Calculated properties

* orthorhombic Zr3Bi2 in Pnma: r²SCAN+rVV10 E_form -0.45 eV/atom